When neutral Sb on the Al site (Sb_Al) (site 2 of 6) in Al6P3As2Sb (Cm) (72-atom cell, μi = μi(pure element)) is calculated with DFT-PBEsol, the E_form is 2.44 eV. When the neutral Pt vacancy (V_Pt) (site 1 of 2) in Ba8Pt3Pd2 (C2/m) (26-atom cell, μi = μi(pure element)) is calculated with PET-OMat-S (machine-learned potential), the E_form is 1.06 eV. We ran DFT-HSE06 on the neutral As vacancy (V_As) (site 1 of 4) in ordered Ga0.125Al0.875As0.5Sb0.5 (R3m) (48-atom cell, μi = μi(pure element)) (remark: doubtful: it includes the strain energy of another functional's geometry) and found that its E_form is 4.63 eV. When neutral S on the P site (S_P) in RbPS3 (Immm) (40-atom cell, μi = μi(pure element)) is calculated with PET-OMat-S (machine-learned potential), the E_form is 2.61 eV.